{"formula": "Mo2S2SeTe", "sg": "P3m1", "xc": "DFT-PBE", "remark": "doubtful: so small a gap may close between the k-points", "calculated bandgap [eV]": 0.04}
{"formula": "rock-salt TiC", "sg": "Fm3̄m", "case": "-2% uniaxial deformation along [001]", "xc": "MACE-MPA-0 (machine-learned potential)", "lowest Γ-point phonon frequency excluding acoustic modes (imaginary reported as negative) [cm-1]": 457.3}
{"formula": "rhombohedral Mn₃FeSi₄", "sg": "R3", "xc": "revPBE", "N(E) within ~0.2 eV of EF [states/eV per atom]": 1.113}
{"formula": "tetragonal Pb₄SnS₃Se₂", "sg": "I4mm", "case": "-0.5% uniaxial deformation along [100]", "xc": "DFT (r2SCAN)", "volume [Å3/atom]": 27.5}
{"formula": "wurtzite AlN", "sg": "P63mc", "case": "at 3 GPa", "xc": "hybrid DFT (HSE06)", "calculated bandgap [eV]": 5.53, "measured": "AlN (2H, P63mc) at ambient pressure: band gap 6.2 eV (direct)"}
{"formula": "trigonal Ru₄Ir₃", "sg": "P3m1", "xc": "DFT-PBEsol", "unit-cell parameter a [Å]": 2.707, "lattice parameter c [Å]": 30.11, "density [g/cc]": 17.04, "average nearest-neighbour interatomic distance [Å]": 2.636, "min. Ru–1NN distance [Å]": 2.598, "longest center-to-vertex distance in the Ru coordination polyhedron [Å]": 2.707}
{"formula": "hexagonal LaFe₂CoSi₂", "sg": "P6/mmm", "xc": "DFT-PBE", "volume [Å3/atom]": 14.7}
{"formula": "CsBiNb2O7", "sg": "P4/mmm", "xc": "MACE-MPA-0 (machine-learned potential)", "lowest Γ-point phonon frequency excluding acoustic modes (imaginary reported as negative) [cm-1]": -202.0}
{"formula": "InN", "sg": "P-6m2", "xc": "GFN1-xTB (tight binding)", "remark": "doubtful: the cell is unstable against strain in DFT", "B0 [GPa]": 106, "measured": "InN (wurtzite, P63mc): bulk modulus 139 GPa (X-ray)"}
{"formula": "normal spinel Mg2SnO4", "sg": "Fd-3m", "xc": "PET-OMAD-S (machine-learned potential)", "volume [Å3/atom]": 11.3}
{"formula": "tetragonal HfSiO₄", "sg": "P4̄2₁m", "xc": "DFT (LDA)", "calculated minimum direct band gap [eV]": 2.996}
{"formula": "tetragonal CoNi₂Al₃", "sg": "P4/mmm", "xc": "CHGNet 0.3.0 (machine-learned potential)", "volume [Å3/atom]": 11.9}
{"formula": "cubic La₂MgTl", "sg": "Fm3̄m", "xc": "DFT-PBEsol", "N(E) within ~0.2 eV of EF [states/eV per atom]": 0.972, "mean carrier speed at the Fermi energy [10⁵ m/s]": 2.388}
{"formula": "trigonal Cs₂PdC₂", "sg": "P3̄m1", "xc": "GW (G₀W₀@PBE)", "calculated bandgap [eV]": 2.32}
{"formula": "tetragonal Ca₃PbF₈", "sg": "P4/mmm", "xc": "PET-MAD-S 1.6 (machine-learned potential)", "lowest Γ-point phonon frequency excluding acoustic modes (imaginary reported as negative) [cm-1]": 63.71}
{"formula": "tetragonal Cs₂MgH₂F₂", "sg": "I4/mmm", "case": "uniaxial [001] strain of +3%, laterally clamped", "xc": "DFT (r2SCAN)", "calculated bandgap [eV]": 4.20}